Im$\bar{3}$m V(110)/F$\bar{4}$3m BN(110) contact by r2SCAN+rVV10 with HSE06 band edges (remark: this method failed a lab check: a barrier's change between two metals on one substrate) → Φ$_{Bn}$ 2.77 eV, Φ$_{Bp}$ 3.02 eV